Calculated properties

At the DD-RSH-CAM level, a Ni-on-Ti substitution (Ni_Ti) in cubic perovskite strontium titanate (remark: this charge state isn't settled) shows a distance from the Ni atom to its nearest neighbour, O (charge +2) of 1.89 Å, a displacement of the Ni atom from the lattice site (charge +2) of 0.29 Å, a distance from the Ni atom to its nearest neighbour, O (charge +1) of 1.90 Å and a displacement of the Ni atom from the lattice site (charge +1) of 0.25 Å.
At the PBEsol level, sphalerite-type ZnO with Si occupying 2.08% of the cation sublattice and compensating vacancies occupying 2.08% of it (fully relaxed, single Zn46SiO48 SQS) (remark: the same calculation in HSE06 missed its lab check) shows a calculated band gap (counting any defect levels) of 0.5 eV.
At the HSE06 on r2SCAN geometries level, an O atom (bonded to 3 Ga; 3.99 Å from the defect) at an O vacancy (charge +2; the missing O was bonded to 3 Ga; nearest metals Ga at 1.6 Å, Ga at 2.3 Å, Ga at 3.0 Å, Ga at 3.2 Å and Ga at 3.3 Å) in amorphous InGaZnO_x (In/Ga/Zn molar ratio 1/4/1) (remark: such values missed their lab check; a learned potential made the glass; includes a lasting rearrangement of the glass) shows a quadrupole coupling C_Q of ¹⁷O of -2.98 MHz.
According to rev-vdW-DF2, solid Al(C8H11N2)2(Me) (C8H11N2 has SMILES CC(C)N=Cc1ccc[n-]1) (molecular solid crystallizing in P21/c, primitive cell containing 8 formula units) has a mean Al-N bond length of 2.007 Å, a mean Al-C bond length of 1.992 Å, a shortest intermolecular C-H contact of 2.65 Å, a shortest intermolecular H-H contact of 2.08 Å, a shortest intermolecular C-C contact of 3.51 Å and a shortest intermolecular Al-C contact of 4.10 Å.
At the ωB97M-V/SMD//B3LYP-D4 with no outer waters level, [Ti(C6H6O7)(OH)(H2O)2] in water (distorted octahedral, doublet, ligand bound by 1 alcohol OH and 2 carboxyl O, protonated at carboxyl O and coordinated alcohol O; ligand, in any protonation state: citrate) shows a lowest Wiberg bond order from Ti to the ligand's carboxyl O of 0.41, a highest Wiberg bond order from Ti to the ligand's carboxyl O of 0.47, a Wiberg bond order from Ti to the ligand's alcohol OH of 0.24, a Wiberg bond order from Ti to hydroxide of 0.96, a lowest Wiberg bond order from Ti to water of 0.30 and a highest Wiberg bond order from Ti to water of 0.33.
At the rev-vdW-DF2 level, loss of one H from BHOC(CF3)(CHC(CF3)(O))* to form BOC(CF3)(CHC(CF3)(O))* and H* on rhodium (100) shows a B-H distance in the transition state (breaking bond) of 1.77 Å, a magnitude of the transition state's imaginary frequency (rigid slab) of 449 cm-1, a net Bader charge on the adsorbate in the transition state of -0.83 e and a zero-point correction to the forward barrier of -0.06 eV.
According to harmonic transition-state theory on optB88-vdW//rev-vdW-DF2, the reaction Ru(cod)(CO)3* → Ru(cyclo[CCH2CH2CHCHCH2CH2CH])(CO)3* + H* on Ru(0001) precovered with 10.1 H per nm² (1.59 nm² cell, cod: 1,5-cyclooctadiene) (remark: the same calculation in rev-vdW-DF2 missed its lab check on clean surfaces' barriers; a bond is so stretched that an adsorbate may be little more than its pieces; a ligand is bound by another atom than usual; the barrier may be far too high, as the path may not begin at the reactant's lowest pose; the search may have missed a lower arrangement of the layer; only an estimate, as no saddle converged; may be too fast, as any rise to the separated fragments isn't counted) has a log10 of the forward rate constant in s⁻¹ (200 °C) of 9.0, a log10 of the forward rate constant in s⁻¹ (300 °C) of 9.7 and a log10 of the forward rate constant in s⁻¹ (400 °C) of 10.2.
At the PBEsol on HSE06 geometries level, a Ti–Be defect pair (Ti_Si–Be_Si) in 4H-silicon carbide (4H polytype, charge -1, spin 1/2, on the hexagonal site of Si and the quasi-cubic site of Si, about C1 symmetry, nucleus: Ti with 4 C at 1.95 to 2.06 Å, part of the defect, 4.42 Å from the atom with the most spin) (remark: transition-metal guests' couplings missed their lab check) shows an isotropic ⁴⁷Ti hyperfine coupling a of -0.24 MHz and an axial ⁴⁷Ti hyperfine coupling b (A∥ = a + 2b) of -0.72 MHz.
According to rev-vdW-DF2, AlCl3 adsorbed at Al/Ni-terminated NiAl(110) with 1.2 nm⁻² of pre-adsorbed iPr-dad (1.64 nm² cell, iPr-dad: 1,4-diisopropyl-1,4-diazabutadiene) has a net Bader charge on the adsorbate of -0.32 e, a work function change on adsorption of 0.52 eV and a highest harmonic wavenumber of the adsorbate of 448 cm-1.
According to rev-vdW-DF2, the band of the bend of OH bonded to two Al and Ru (the lower in wavenumber of 2 such; one mode per cell) at the reacting site after the step Ru(chd)(CO)3 → Ru(chd)(CO)2* + CO (chd = 1,3-cyclohexadiene) on hydroxylated α-Al2O3(0001) (15.3 bridging OH/nm²) (1.4 nm² supercell) (remark: such values missed their lab check in r2SCAN+rVV10; the product may have lower forms) has a harmonic wavenumber of 841 cm-1.
According to HISS, the near-interface Si_C centre for SiO2 on the polar faces of 4H-SiC, interface model 3 (SiO2 on silicon-face (0001) 4H-SiC, site in the SiC 0.7 Å away from interface 1, with 4 nearest-neighbour Si) (remark: one site in one model; the same calculation in HSE06 missed its lab check) has a transition level above valence band of 4H-SiC (+2/0) of 0.30 eV.
At the HSE06 on r2SCAN geometries level, an In atom (bonded to 5 O at 2.09 to 2.16 Å) in am-In2O3 (defect-free, melt-quenched sample 7) (remark: such values missed their lab check, which had only other elements; a learned potential made the glass) shows a quadrupole coupling C_Q of ¹¹⁵In of 299 MHz.
At the DD-r2SCAN level, a vacancy–Ca defect pair (V_Ga–Ca_Ga) in α-gallium nitride (spin state with total moment 1 μB for defect charge +1 and 0 μB for defect charge 0) (remark: the same atoms are lower as another defect) shows a mass-weighted displacement ΔQ between the charge states (+1/0) of 2.11 amu^½ Å and a largest displacement of an atom between the charge states (+1/0) of 0.16 Å.
At the rev-vdW-DF2 level, Ta2 cluster on H-terminated Si(111) (one H per top Si atom) (most stable structure found, including reactions with the surface) (remark: the same calculation in r2SCAN+rVV10 missed its lab check; it reacts with the surface, and a lower structure may well be missing) shows a binding energy per atom against isolated adatoms (positive if bound) of 0.66 eV.
At the ωB97X-D3(BJ) level, gaseous Cr(CO)4(SMe2)⁺ (doublet, cation of: tetracarbonyl(dimethyl sulfide)chromium) (remark: a ground state's spin is unsure) shows a zero-point energy of 3.038 eV.
According to ωB97M-V/C-PCM//B3LYP-D4, the 2HF-mediated cleavage of the Si–O bond in the SiO_xN_y cluster Si(NH2)(OH)2–OSiH3 in aqueous solution (3 additional explicit water molecules, 1 M preassociated etchant, associative pathway) (remark: this method missed its lab check) has a Gibbs energy of the reactant complex relative to the separated reactants (25 °C) of -5.5 kJ/mol, a Gibbs energy of the first transition state relative to the separated reactants (Si-F forms and 2 H transfers, 25 °C) of 16.2 kJ/mol, a Gibbs energy of the first intermediate relative to the separated reactants (adduct, 25 °C) of -38.1 kJ/mol, a Gibbs energy of the second transition state relative to the separated reactants (Si-F forms and 3 H transfers, 25 °C) of 9.9 kJ/mol, a Gibbs energy of the second intermediate relative to the separated reactants (adduct, 25 °C) of -42.3 kJ/mol and a Gibbs energy of the third transition state relative to the separated reactants (3 H transfers, 25 °C) of -18.1 kJ/mol.
At the rev-vdW-DF2 level, CH3 adsorbed on Ir(211) precovered with 1.6 (Cp) per nm² (1.82 nm² cell) shows a net Bader charge on the adsorbate of -0.20 e, a work function change on adsorption of -0.13 eV and a highest harmonic wavenumber of the adsorbate of 3011 cm-1.
At the r2SCAN level, a Ge-on-Ti substitution (Ge_Ti) in Ti5Si3 (pentatitanium trisilicide) (space group P6_3/mcm) (most stable of the symmetry-inequivalent sites) (remark: not checked against measurements) shows a solution energy (against bulk Ge and bulk Ti) of 2.35 eV.
According to r2SCAN, an O atom (bonded to 3 In and 1 Ga; 3.74 Å from the defect) at an O vacancy holding two H (charge +2; as one H on metal and a hydroxyl; the missing O was bonded to 3 In and 1 Ga; nearest metals Ga at 2.0 Å, In at 2.1 Å, In at 2.2 Å, In at 2.4 Å and In at 3.6 Å) in amorphous ternary oxide containing indium and gallium in a mole ratio of 3 to 1 (remark: not checked against measurements; a learned potential made the glass; without the cell's charged background, about 0.2 eV higher per unit of positive charge; with the core hole its sign may differ) has an initial-state O 1s binding-energy shift (relative to its element's mean in the defect-free film) of -0.16 eV and an initial-state O 1s binding-energy shift (relative to the same atom without the defect) of 0.05 eV.
According to r2SCAN, the (111) NiGa surface (space group Pm-3m) (Ni atom 1.24 Å below the top atom on the Ni termination, 16.6 Å thick (1×1) slab with opposite Ga and Ni terminations, cut between layers 0.83 Å apart and relaxed) has an outward displacement from the bulk site of 0.12 Å, a lateral displacement from the bulk site of 0.00 Å, a Bader charge of -0.19 e and a shortest Ni-Ga distance of 2.535 Å.
At the RPBE on r2SCAN+rVV10 geometries level, a shorted capacitor of wurtzite Zn0.67Mg0.33O (0001) between Ti-ended TiC(111) electrodes (8 cation planes thick, ordered alloy with zigzag chains of the rarer cation, rock-salt TiC strained to fit the film, single domain) (remark: the same calculation in HSE06 missed its lab check; the electrode is strained by up to 6.1%; an interface reacted; carriers spilled into the film in r2SCAN+rVV10, so barriers and fields reflect a pinned band edge, not the interface) shows an electron barrier (interface that the polarization points away from) of -0.96 eV, an electron barrier (interface that the polarization points toward) of 0.09 eV, a hole barrier (interface that the polarization points away from) of 2.77 eV and a hole barrier (interface that the polarization points toward) of 1.72 eV.
At the PBEsol at r2SCAN's lattice level, an Y–N defect pair (Y_Zr–N_O) in monoclinic zirconia (charge +4, at a 3-fold site of O, C1 symmetry, local vibrational mode: the highest of 3, mainly a stretch of O-N) (remark: its lab check passed, but had no case like this; the structure may be metastable in r2SCAN) shows a harmonic wavenumber of 1322 cm-1.
According to optB88-vdW//rev-vdW-DF2, atomic H coadsorbed with a pre-existing Cl adlayer (9.0 atoms nm⁻²) on Si-terminated CoSi2(111) (1.12 nm² surface supercell) (remark: the same calculation in rev-vdW-DF2 missed its lab check on clean surfaces; the surface itself rearranges; may include a further rebuilding of the surface) has a formation energy (against H2(g)) of -0.16 eV and a change in adsorption energy from the clean surface (positive if weaker) of 0.15 eV.
At the DD-PBE0 on HSE06 geometries level, a Hf–Hf defect pair (Hf_Al–Hf_Al) in wurtzite aluminum nitride (space group P6_3mc) (charge 0, spin 1, about Cs symmetry, nucleus: Al with 4 N at 1.84 to 1.90 Å, 3.19 Å from the atom with the most spin, mean of 2 alike) (remark: the ground state is unsure) shows a quadrupole coupling eQVzz/h of ²⁷Al of 2.87 MHz and a net spin on the atom (in its Voronoi cell) of 0.012 electrons.
At the B3LYP-D4/C-PCM level, the transition state in the aqueous cleavage of the Si-N bond of Si(CH3)3-NHSiH3 (a cluster model of SiCN) by HF with H3PO4 (3 further explicit waters, etchant at 1 mol/L, its parts already together, direct path with no adduct; at this point: Si-F forms, Si-N breaks and H transfer) shows a Si-N distance (bond to the leaving group) of 1.941 Å, a magnitude of the imaginary frequency of 67 cm-1, a Si-F distance (forming bond) of 2.598 Å and an angle between the forming bond and the bond to the leaving group of 178 degrees.
At the harmonic transition-state theory on optB88-vdW//rev-vdW-DF2 level, H2* → 2 H* on Br-precovered Mo(321) (7.2 Br/nm²) (1.11 nm² surface supercell) (remark: the same calculation in rev-vdW-DF2 missed its lab check on clean surfaces' barriers) shows a log10 of the forward rate constant in s⁻¹ (200 °C) of 12.4, a log10 of the forward rate constant in s⁻¹ (300 °C) of 12.5, a log10 of the forward rate constant in s⁻¹ (400 °C) of 12.6, a log10 of the backward rate constant in s⁻¹ (300 °C, per site at unit coverages) of 2.1 and a log10 of the reaction probability per collision from the gas (300 °C, if the layer doesn't block it) of -1.1.
At the HSE06 on r2SCAN geometries level, an O atom (bonded to 2 Ga and 1 Zn at 1.85 to 1.90 Å) in amorphous In-Ga-Zn oxide (In:Ga:Zn = 1:1:2) (defect-free, quenched sample 7) (remark: such values missed their lab check; a learned potential made the glass) shows a quadrupole coupling C_Q of ¹⁷O of 5.55 MHz.
According to r2SCAN, an In atom (bonded to 6 O; to 5 O without the defect; 2.82 Å from the defect) at interstitial H (charge +1; as a hydroxyl; nearest metals In at 2.7 Å, Zn at 2.7 Å, In at 2.8 Å, In at 2.9 Å and In at 3.2 Å) in amorphous ternary oxide containing indium and zinc in a mole ratio of 5 to 1 (remark: not checked against measurements; a learned potential made the glass; includes a lasting rearrangement of the glass; without the cell's charged background, about 0.2 eV higher per unit of positive charge; with the core hole its sign may differ) has an initial-state In 1s binding-energy shift (relative to its element's mean in the defect-free film) of 0.00 eV and an initial-state In 1s binding-energy shift (relative to the same atom without the defect) of 0.00 eV.
At the ωB97X-D3(BJ) level, the gas-phase ligand exchange Rh(EtCp)(chd) + AlH3 → RhH(chd) + AlH2(EtCp) (chd: 1,3-cyclohexadiene) shows a Rh-H distance (new bond in the first product) of 1.60 Å, a Rh-H Mayer bond order (new bond in the first product) of 0.90, a Hirshfeld charge on the Rh in the first product of 0.22 e, a Al-C distance (new bond in the second product) of 2.22 Å, a Al-C Mayer bond order (new bond in the second product) of 1.87 and a Hirshfeld charge on the Al in the second product of 0.39 e.
At the PBE0-D3(BJ)/SMD//B3LYP-D4 level, the aqueous cleavage of the Si-C bond of Si(OH)2F-CH2SiH3 (a cluster model of SiC or SiCO) by OH⁻ with N(CH3)4⁺ (3 further explicit waters, etchant at 1 mol/L, its parts already together, associative path) (remark: this method missed its lab check; the change with temperature is unreliable) shows a log10 of the Eyring rate per bond in s⁻¹ (80 °C, 1 mol/L of preassociated etchant) of -4.8.
According to HISS + one-dimensional multiphonon theory with HSE06 coupling, a vacancy on the Ti sublattice (V_Ti) in rutile titanium dioxide (space group P4_2/mnm) (total magnetic moment 0 μB for q = -2 and 1 μB for q = -3, metastable configuration at q = -3) (remark: one charge is never the lowest (negative U); depends on the cell's size; from an extrapolated curve; such values missed their lab check badly, and real capture can be far faster) has a direct multiphonon capture cross-section at 300 K (electron capture at charge -2) of 9.1e-15 cm².
According to binary-encounter-Bethe (BEB) theory on G0W0 levels//ωB97X-D3(BJ), gaseous MoCl2(OEt) (name: dichloro(ethoxo)molybdenum) (remark: not checked against measurements) has a total electron-impact ionization cross section at 10 eV of 0.224 Å², a total electron-impact ionization cross section at 12 eV of 0.752 Å², a total electron-impact ionization cross section at 15 eV of 3.14 Å², a total electron-impact ionization cross section at 20 eV of 7.60 Å², a total electron-impact ionization cross section at 30 eV of 13.7 Å² and a total electron-impact ionization cross section at 50 eV of 18.6 Å².